First-principles data

Calculations on the complex formed by substitutional Sr on the Zr site and substitutional Ta on the Zr site in baddeleyite (ZrO2) (charge -2, spin 1/2, about C1 symmetry, nucleus: O with 3 Zr at 2.07 to 2.36 Å and 1 Ta at 2.27 Å, 2.27 Å from the atom with the most spin) with DD-PBE0 on HSE06 geometries yield a ¹⁷O isotropic hyperfine coupling constant of -0.25 MHz, an A_dip(¹⁷O) (A∥ = A_iso + 2A_dip) of -3.37 MHz and a spin-up minus spin-down electron count in the atom's Voronoi cell of 0.036 electrons.

Calculations on C on O's site next to Si on Ga's site in β-Ga2O3 (C2/m) (charge 0, spin 1/2, on the Ga site with 4 O at a mean 1.84 Å and the O site with 3 Ga at a mean 1.87 Å, about C1 symmetry, nucleus: O with 3 Ga at 1.85 to 1.94 Å, 2.97 Å from the atom with the most spin) with DD-PBE0 on HSE06 geometries yield a ¹⁷O isotropic hyperfine coupling constant of -10.2 MHz, an A_dip(¹⁷O) (A∥ = A_iso + 2A_dip) of -4.23 MHz, a ¹⁷O quadrupole coupling constant of 6.69 MHz and a spin-up minus spin-down electron count in the atom's Voronoi cell of 0.029 electrons.

With DD-PBE0 on HSE06 geometries, we obtain for the complex formed by substitutional Cu on the Zn site and substitutional Mg on the Zn site in ZnO (charge +1, spin 1, about C1 symmetry, nucleus: O with 1 Cu at 1.90 Å and 3 Zn at 2.04 to 2.05 Å, 1.9 Å from the atom with the most spin) a ¹⁷O isotropic hyperfine coupling constant of -22.6 MHz, an A_dip(¹⁷O) (A∥ = A_iso + 2A_dip) of -20.8 MHz, a ¹⁷O quadrupole coupling constant of -5.42 MHz and a spin-up minus spin-down electron count in the atom's Voronoi cell of 0.271 electrons.

With PBEsol on HSE06 geometries, we obtain for the complex formed by substitutional Sr on the Hf site and an O monovacancy in monoclinic HfO2 (P2_1/c) (charge -1, spin 1/2, on the O site with 3 Hf at a mean 2.08 Å, about C1 symmetry, nucleus: O with 4 Hf at 2.17 to 2.28 Å, 2.18 Å from the atom with the most spin) a ¹⁷O isotropic hyperfine coupling constant of -19.9 MHz, an A_dip(¹⁷O) (A∥ = A_iso + 2A_dip) of -5.15 MHz, a ¹⁷O quadrupole coupling constant of 0.66 MHz and a spin-up minus spin-down electron count in the atom's Voronoi cell of 0.084 electrons.

Calculations on the complex formed by substitutional Hf on the Al site and H in an interstitial position in alpha-Al2O3 (R-3c) (charge +1, spin 1/2, about C1 symmetry, nucleus: O with 4 Al at 1.88 to 2.00 Å and 1 H at 2.03 Å, 2.03 Å from the atom with the most spin, mean of 2 alike) with PBEsol on HSE06 geometries (remark: this charge is never the stable one) yield a ¹⁷O isotropic hyperfine coupling constant of -19.8 MHz, an A_dip(¹⁷O) (A∥ = A_iso + 2A_dip) of -8.95 MHz, a ¹⁷O quadrupole coupling constant of 1.86 MHz and a spin-up minus spin-down electron count in the atom's Voronoi cell of 0.051 electrons.

With DD-PBE0 on HSE06 geometries, we obtain for Zn on Ti's site in rutile TiO2 (P42/mnm) (charge -1, spin 1/2, about Cs symmetry, nucleus: O with 3 Ti at 1.93 to 2.00 Å, 2.72 Å from the atom with the most spin, mean of 2 alike) (remark: this charge is never the stable one) a ¹⁷O isotropic hyperfine coupling constant of -7.02 MHz, an A_dip(¹⁷O) (A∥ = A_iso + 2A_dip) of -6.57 MHz, a ¹⁷O quadrupole coupling constant of 1.62 MHz and a spin-up minus spin-down electron count in the atom's Voronoi cell of 0.038 electrons.

With PBEsol on HSE06 geometries, we obtain for La on Hf's site next to La on Hf's site in HfSiO4 (I41/amd) (charge 0, spin 1, about C1 symmetry, nucleus: O with 1 Si at 1.65 Å and 2 Hf at 2.17 to 2.29 Å, 2.26 Å from the atom with the most spin) (remark: the defect's images may have set the spin's place) a ¹⁷O isotropic hyperfine coupling constant of -15.9 MHz, an A_dip(¹⁷O) (A∥ = A_iso + 2A_dip) of -23.1 MHz, a ¹⁷O quadrupole coupling constant of 3.28 MHz and a spin-up minus spin-down electron count in the atom's Voronoi cell of 0.289 electrons.

With r²SCAN on HSE06 geometries, we obtain for the complex formed by substitutional W on the Hf site and H in an interstitial position in ordered Hf0.5Zr0.5O2 (Pc) (polar orthorhombic phase, Hf and Zr in alternate (001) planes, charge +1, spin 1, about C1 symmetry, nucleus: O with 1 W at 2.07 Å, 2 Zr at 2.14 to 2.26 Å and 1 Hf at 2.24 Å, 2.07 Å from the atom with the most spin) (remark: in a test radical the isotropic part was over 25% off the all-electron value) a ¹⁷O isotropic hyperfine coupling constant of -3.18 MHz and an A_dip(¹⁷O) (A∥ = A_iso + 2A_dip) of 2.55 MHz.

With DD-PBE0 on HSE06 geometries, we obtain for the complex formed by substitutional Ge on the La site and substitutional Si on the La site in A-type La2O3 (charge +1, spin 1/2, about C1 symmetry, nucleus: O with 1 Ge at 1.80 Å and 3 La at 2.51 to 2.72 Å, 1.8 Å from the atom with the most spin, mean of 2 alike) (remark: this charge is never the stable one) a ¹⁷O isotropic hyperfine coupling constant of -39.9 MHz, an A_dip(¹⁷O) (A∥ = A_iso + 2A_dip) of -16.8 MHz, a ¹⁷O quadrupole coupling constant of -5.16 MHz and a spin-up minus spin-down electron count in the atom's Voronoi cell of 0.098 electrons.

With DFT-HSE06, we obtain for the complex formed by substitutional Hf on the Ge site and an O monovacancy in hexagonal GeO2 (charge +1, spin 1/2, about C1 symmetry, nucleus: O with 2 Ge at 1.73 to 1.77 Å, 1.77 Å from the atom with the most spin) (remark: this charge is never the stable one) a ¹⁷O isotropic hyperfine coupling constant of -105 MHz, an A_dip(¹⁷O) (A∥ = A_iso + 2A_dip) of -12.0 MHz, a ¹⁷O quadrupole coupling constant of -8.00 MHz, a quadrupolar asymmetry parameter ηQ of 0.43, a spin-up minus spin-down electron count in the atom's Voronoi cell of 0.080 electrons and a spin-up minus spin-down s occupation in the atom's PAW sphere of 0.012 electrons.

Calculations on the complex formed by substitutional N on the O site and substitutional Ti on the In site in cubic In2O3 (charge +3, spin 1/2, on the In site with 6 O at a mean 2.19 Å, about C1 symmetry, nucleus: O with 4 In at 2.11 to 2.27 Å, 3.41 Å from the atom with the most spin) with DD-PBE0 on HSE06 geometries yield a ¹⁷O isotropic hyperfine coupling constant of -2.66 MHz, an A_dip(¹⁷O) (A∥ = A_iso + 2A_dip) of -2.38 MHz, a ¹⁷O quadrupole coupling constant of 1.96 MHz and a spin-up minus spin-down electron count in the atom's Voronoi cell of 0.013 electrons.

Calculations on N on O's site next to Sb on Sn's site in rutile SnO2 (P42/mnm) (charge +1, spin 1/2, about Cs symmetry, nucleus: O with 3 Sn at 2.06 to 2.08 Å, 2.94 Å from the atom with the most spin, mean of 2 alike) with r²SCAN on HSE06 geometries (remark: in a test radical the isotropic part was over 25% off the all-electron value) yield a ¹⁷O isotropic hyperfine coupling constant of -2.10 MHz and an A_dip(¹⁷O) (A∥ = A_iso + 2A_dip) of -2.89 MHz.

Calculations on the complex formed by substitutional Ge on the Si site and substitutional Hf on the Si site in α-quartz SiO2 (P3_221) (charge -1, spin 1/2, about C1 symmetry, nucleus: O with 1 Si at 1.59 Å and 1 Ge at 1.83 Å, 1.83 Å from the atom with the most spin) with r²SCAN on HSE06 geometries (remark: a lower, rearranged state exists; in a test radical the isotropic part was over 25% off the all-electron value) yield a ¹⁷O isotropic hyperfine coupling constant of -144 MHz and an A_dip(¹⁷O) (A∥ = A_iso + 2A_dip) of -20.8 MHz.

With DD-PBE0 on HSE06 geometries, we obtain for the complex formed by substitutional Al on the Si site and substitutional F on the O site in zircon-type ZrSiO4 (charge -1, spin 1/2, about Cs symmetry, nucleus: O with 1 Si at 1.62 Å and 2 Zr at 2.14 to 2.27 Å, 2.27 Å from the atom with the most spin) a ¹⁷O isotropic hyperfine coupling constant of 1.49 MHz, an A_dip(¹⁷O) (A∥ = A_iso + 2A_dip) of -0.67 MHz, a ¹⁷O quadrupole coupling constant of -3.21 MHz and a spin-up minus spin-down electron count in the atom's Voronoi cell of 0.010 electrons.

Calculations on substitutional Tc on the Mg site in MgO (charge +1, spin 1, about D4h symmetry, nucleus: O with 6 Mg at 2.07 to 2.12 Å, 4.69 Å from the atom with the most spin, mean of 16 alike) with r²SCAN on HSE06 geometries (remark: in a test radical the isotropic part was over 25% off the all-electron value) yield a ¹⁷O isotropic hyperfine coupling constant of -0.29 MHz and an A_dip(¹⁷O) (A∥ = A_iso + 2A_dip) of -0.17 MHz.